First-principles data

Calculations on As2C2Ta3Ti (P3m1) with r²SCAN yield a partial DOS of Ti 3d states at EF per eV and Ti atom of 0.50, a partial DOS of Ta 5d states at EF per eV and Ta atom of 0.36, a partial DOS of C 2p states at EF per eV and C atom of 0.057, a partial DOS of As 4s states at EF per eV and As atom of 0.010 and a partial DOS of As 4p states at EF per eV and As atom of 0.10.